LAK gives zinc-blende Si0.5Ge0.5(110) (H-terminated 3.9 Å slab) (remark: doubtful: it includes the strain energy of another functional's geometry) an E_surf with the bulk solid and H2 molecules as reference states of 0.129 J/m^2.
PET-OMat-S (machine-learned potential) predicts that the (10-10) surface of 4H-SiC [P63mc] (5.3 Å film, hydrogen-capped) has an E_surf with the bulk solid and H2 molecules as reference states of -0.169 J/m^2.
PET-OMat-S+D3(BJ) (machine-learned potential) gives hexagonal-diamond germanium(10-10) (H-terminated 3.5 Å slab) an E_surf with the bulk solid and H2 molecules as reference states of 0.349 J/m^2.
r2SCAN meta-GGA gives the (001) surface plane of Si (silicon) (H-terminated 5.4 Å slab) an E_surf with the bulk solid and H2 molecules as reference states of 0.510 J/m^2.